Simulation summary

- pristine copper (111) substrate, O atom (bonded to C; one of 6 alike) of intact adsorbed dicobalt hexacarbonyl tert-butylacetylene, adsorbed at an areal density of 0.67/nm²: PBEsol ΔSCF on r2SCAN+rVV10 geometries (remark: not checked against measurements; partly dissociated, with a bond stretched by over 18%) ΔE<sub>B</sub>(O 1s) + Φ(adsorbate-free surface), relative to gaseous Co2(CO)6(HC≡CtBu), O bonded to C -2.94 eV
- 16-formula-unit rock-salt MgO supercell with 2 Ga_Mg and 2 Li_Mg, lowest-energy arrangement among those sampled, no residual stress, space group P4/mmm, pseudocubic axes a ≤ b ≤ c, single domain, 0 K, constant-strain conditions: DFT (PBEsol) (remark: not checked against measurements; r2SCAN+rVV10 misses the rise in permittivity seen in real (Be,Mg)O films) large-signal permittivity along a over ±1 MV/cm 14.3, electric-field-induced polarisation in the a direction at 1 MV/cm 1.18 μC cm⁻², stored energy density ∫E dP from 0 to 1 MV/cm along a 0.59 J/cm³
- cubic Y2O3 (space group Ia-3), Fe on Y's site, on the 8a site with 6 O neighbours at a mean 2.28 Å: DD-RSH-CAM (remark: this method missed its lab check on levels) ZPL for capture of a valence-band hole (initial charge state -1) 4.65 eV, Franck–Condon relaxation energy on hole trapping by the -1 charge state 1.45 eV, average phonon energy ⟨ħω⟩ for hole trapping at a defect of charge -1 57 meV, lower bound on the Huang–Rhys factor S for hole capture in charge state -1 25.5, classical NMP hole-capture barrier (initial charge state -1) 1.76 eV, peak emission energy E<sub>em</sub> for hole capture at charge -1 (if radiative) 3.20 eV
- gaseous In(NH2)(NHtBu)2, name: amidobis(tert-butylamido)indium: binary-encounter-Bethe (BEB) theory on Hartree-Fock orbitals with an ωB97M-V threshold (remark: not checked against measurements) Maxwellian EII rate coefficient at kT_e = 2 eV 7.9e-16 m³/s, Maxwellian EII rate coefficient at kT_e = 3 eV 5.9e-15 m³/s, Maxwellian EII rate coefficient at kT_e = 5 eV 3.8e-14 m³/s, Maxwellian EII rate coefficient at kT_e = 10 eV 2.1e-13 m³/s
- a-GaZnO (Ga:Zn = 2:1), Ga atom (with a share of the trapped electrons; neighbours O at 1.88, 1.90 and 1.93 Å; nearest metal Ga at 2.59 Å; 1.49 Å from the defect) at an O vacancy with one H 2.8 Å away (charge -1; as H on metal; the missing O was bonded to 2 Ga and 1 Zn; the metals nearest to the vacant site are Ga at 1.5 Å, Ga at 1.5 Å, Zn at 2.6 Å, Ga at 3.5 Å and Zn at 3.5 Å): r2SCAN meta-GGA (remark: a learned potential made the glass; metals trap two of the electrons) s-electron gain inside the atomic sphere vs. the same atom with no defect 0.09
- trivanadium silicide (space group Pm-3n), random vacancies on the Si sublattice, defect concentration 25% on the Si sublattice, 6.2 per 100 sites overall, FM starting configuration, frozen lattice, orientationally averaged: r2SCAN + Kubo-Greenwood on PBEsol geometries (remark: some moments ended antiparallel, which may not be the lowest order; many defects may have changed form on relaxing; this functional tends to overestimate metals' moments) spin-up residual resistivity (spin parallel to the initial moments) 210 micro-ohm cm, spin-down residual resistivity (spin antiparallel to the initial moments) 210 micro-ohm cm
- gaseous TaO(OMe), name: methoxooxotantalum: binary-encounter-Bethe (BEB) theory on G0W0 levels//ωB97X-D3(BJ) (remark: not checked against measurements; spin-contaminated) total electron-impact ionization cross section at 8 eV 0.198 Å², total electron-impact ionization cross section at 10 eV 0.890 Å², total electron-impact ionization cross section at 12 eV 1.50 Å², total electron-impact ionization cross section at 15 eV 2.99 Å², total electron-impact ionization cross section at 20 eV 5.40 Å², total electron-impact ionization cross section at 30 eV 8.62 Å²
- uncoated ZrN(100) substrate, ordered monolayer of the thiol C10H5F17S (R-SH → RS* + ½ H2, R = 1H,1H,2H,2H-perfluorodecyl), Γ = 3.82 molecules nm⁻², 2/cell: rev-vdW-DF2 (remark: this kind of calculation missed its lab check; such tilts were far too large) average inclination of the tails to the substrate normal 19 °
- Mo Σ7 (321)[-111] symmetric tilt GB (bcc) containing Sb, 0.93 nm² per solute atom: DFT (PBEsol) (remark: only its sign in r2SCAN was checked against measurements) change in ideal work of separation per segregant atom, Rice-Wang thermodynamic model, segregant remaining at its as-fractured site (negative if embrittling) -1.38 eV
- pristine ruthenium (0001) surface, one impact of a neutral 5 eV H atom, normal incidence, impact parameters 0.77 Å to top-layer Ru and 1.30 Å to Ru at depth 2.0 Å, slab at 0 K, depth measured from the topmost host atom, positive inward: r2SCAN molecular dynamics (remark: one trajectory, not a mean; leaves out the loss to the electrons, which may be larger) depth of the projectile at t = 11.6 fs -0.72 Å, depth of the projectile at t = 15 fs -1.12 Å, depth of the projectile at t = 18.4 fs -1.86 Å, depth of the projectile at t = 24.1 fs -2.82 Å, depth of the projectile at t = 28.1 fs -3.32 Å
- gas-phase oxygen transfer Rh(acac) + N2O → RhO(acac) + N2, acac: acetylacetonate: transition-state theory with Eckart tunneling on ωB97M-V//ωB97X-D3(BJ) (remark: this method missed its lab check on rates; a ground state's spin is unsure; a lower saddle may exist; a far lower saddle may exist) log10 k at 100 °C (high-pressure limit, k in cm³ molecule⁻¹ s⁻¹) -16.2, log10 k at 200 °C (high-pressure limit, k in cm³ molecule⁻¹ s⁻¹) -15.7, log10 k at 300 °C (high-pressure limit, k in cm³ molecule⁻¹ s⁻¹) -15.4, log10 k at 400 °C (high-pressure limit, k in cm³ molecule⁻¹ s⁻¹) -15.1
- gaseous V(OH)(OEt)3, name: triethoxo(hydroxo)vanadium: binary-encounter-Bethe (BEB) theory on Hartree-Fock orbitals with an ωB97M-V threshold (remark: not checked against measurements) Maxwellian EII rate coefficient at kT_e = 2 eV 3.3e-16 m³/s, Maxwellian EII rate coefficient at kT_e = 3 eV 2.9e-15 m³/s, Maxwellian EII rate coefficient at kT_e = 5 eV 2.3e-14 m³/s, Maxwellian EII rate coefficient at kT_e = 10 eV 1.4e-13 m³/s
- SiO<sub>2</sub>(101) (α-cristobalite, 4.9 single silanols/nm²), band of the Si-O stretch of OH bonded to Si (mixed with the motion of the slab's own bonds; the higher in wavenumber of 2 such; one mode per cell) at the reacting site before the step O-HfCl3* + H2O2 → O-HfCl2(OOH)* + HCl (earlier: HfCl4 binds at O-H and loses Cl as HCl), 1.6 nm² per periodic cell: r2SCAN+rVV10 average length of the stretching bonds 1.612 Å, axial component of the bond's Cartesian interatomic force constant 29.6 eV/Å², proportion of the band due to the named motion 76 %
- β-silicon nitride, nearest-neighbor Ge<sub>Si</sub>–Ge<sub>Si</sub> pair, defect charge -1, electron spin 1/2, point symmetry ~C1: PBEsol on HSE06 geometries (remark: this charge is never the stable one) combined contribution of all germanium atoms to the net spin magnetisation 0.31 electrons, combined contribution of all nitrogen atoms to the net spin magnetisation 0.49 electrons, combined contribution of all silicon atoms to the net spin magnetisation 0.19 electrons
- substitutional Sb at the Si site 1.6 Å below the Ni/Si-terminated NiSi(010) surface, cell edges b₀ < a₀ < c₀: RPBE on rescaled rev-vdW-DF2 geometries (remark: the same calculation in rev-vdW-DF2 missed its lab check on pure metals; metastable, as a structure with a displaced host atom lies lower) ΔE for host + SbH<sub>3</sub>(g) → host with Sb in place of one Si + 3/2 H<sub>2</sub>(g) + Si(s) 0.44 eV, energy of segregation from the corresponding site 5.0 Å deep to this site (negative if favorable) -0.11 eV
- hexagonal lanthana, nearest-neighbor Zr<sub>La</sub>–O<sub>i</sub> pair, charge 0, spin 1/2, about Cs symmetry, nucleus: Zr with 5 O at 2.01 to 2.13 Å, part of the defect, 3.33 Å from the atom with the most spin: PBEsol on HSE06 geometries (remark: this charge is never the stable one; the isotropic part lacks core polarization) ⁹¹Zr anisotropic hyperfine coupling constant b (A∥ = a + 2b) -2.54 MHz
- gaseous Co(C2H4), name: (ethylene)cobalt: binary-encounter-Bethe (BEB) theory on G0W0 levels//ωB97X-D3(BJ) (remark: not checked against measurements; a ground state's spin is unsure; spin-contaminated) total electron-impact ionization cross section at 8 eV 0.357 Å², total electron-impact ionization cross section at 10 eV 0.931 Å², total electron-impact ionization cross section at 12 eV 1.62 Å², total electron-impact ionization cross section at 15 eV 2.78 Å², total electron-impact ionization cross section at 20 eV 4.79 Å², total electron-impact ionization cross section at 30 eV 7.65 Å²
- amorphous In-Ga-Zn oxide (In:Ga:Zn = 3:2:1), Ga atom (bonded to 4 O; to 5 O without the defect; 2.97 Å from the defect) at interstitial H (charge -1; as a hydroxyl; nearest metals Ga at 2.3 Å, Zn at 2.6 Å, In at 2.7 Å, Ga at 2.7 Å and Ga at 3.0 Å): r2SCAN meta-GGA (remark: not checked against measurements; a learned potential made the glass; it may ionize in a larger cell; metals trap two of the electrons, and in HSE06 such forms are almost never as stable as charge +1; without the cell's charged background, about 0.2 eV higher per unit of positive charge; with the core hole its sign may differ) initial-state chemical shift of the Ga 1s binding energy from its mean in the defect-free film 0.23 eV, initial-state Ga 1s core-level binding energy shift relative to the same atom in the defect-free structure 0.17 eV
- the reaction Sc(MeCp)3* → Sc(cyclo[C(CH2)CHCHCHCH])(MeCp)2* + H* on Al/Sc-terminated Al3Sc(111) precovered with 6.9 H per nm², 2.03 nm² cell: rev-vdW-DF2 (remark: this method missed its lab check on clean surfaces' barriers; the barrier may be too high, as the path starts above the reactants' lowest state; the search may have missed a lower arrangement of the layer; any barrier to entering the layer is left out) E<sub>TS</sub> relative to the gas-phase reactant 0.15 eV
- the aqueous cleavage of the Ti-O bond of Ti(OH)3-OTi(OH)3 (a cluster model of TiO2) by water, no further explicit waters, etchant at 1 mol/L, hydrolysis: ωB97M-V/SMD//B3LYP-D4 (remark: this method missed its lab check; the metal has fewer neighbors than in many solids, so may react far more easily than its film; the metal may hold too few waters; ωB97M-V's barriers on metals are below measured ones; forms with a further bridge, which can be much lower, were left out) activation free energy at 25 °C (largest rise from the reactants or any earlier minimum) 45.8 kJ/mol, log₁₀(k<sub>TST</sub>/s⁻¹) per bond (pure H₂O, 25 °C) 4.8
- silicon, nearest-neighbor Al<sub>Si</sub>–Li<sub>i</sub> pair, charge 0, C3v symmetry, local vibrational mode: the only one, shared by the defect's Al and Li: PBEsol at r2SCAN's lattice harmonic frequency calculated in the 64-atom host supercell with one k-point 531 1/cm
- amorphous InGaZnO_x (In/Ga/Zn molar ratio 2/1/2), O atom (bonded to 2 Ga and 1 Zn; 1.61 Å from the defect) at interstitial H (charge +1; as a hydroxyl; nearest metals Zn at 2.4 Å, Zn at 2.4 Å, In at 2.5 Å, In at 2.6 Å and Ga at 2.7 Å): HSE06 on r2SCAN geometries (remark: such values missed their lab check; a learned potential made the glass) C_Q(¹⁷O) 5.11 MHz
- N in-diffusion at Si-terminated tetragonal WSi<sub>2</sub>(112), 4 N adatoms per cell (4.8 per nm²), the least tightly bound one going from its lowest-energy adsorbed state to its lowest-energy absorbed state up to 2.15 Å deep, the rest staying on the surface: r2SCAN+rVV10 on rescaled rev-vdW-DF2 geometries (remark: not checked against measurements; the saddle leads to a state with a displaced host atom) overall energy barrier without zero-point correction 2.05 eV
- monoclinic gallium(III) oxide, Rh<sub>Ga</sub> center, charge +1, spin 1/2, on the Ga site with 6 O at a mean 2.00 Å, about Cs symmetry, nucleus: O with 2 Ga at 1.86 to 1.98 Å and 1 Rh at 1.97 Å, 1.97 Å from the atom with the most spin, mean of 2 alike: r2SCAN on HSE06 geometries e²qQ/h for ¹⁷O 5.63 MHz, Voronoi spin population of the atom 0.052 electrons